Calculated properties

Ca2 O6 Pb1 Zr1 [P4/mmm] | PBE | frequency of the lowest Γ-point optical mode (negative values denote imaginary frequencies) -227.3 1/cm | mean high-frequency relative permittivity 4.929 | static refractive index n(0) averaged over directions 2.220 | linear birefringence (e-ray index minus o-ray index) -0.029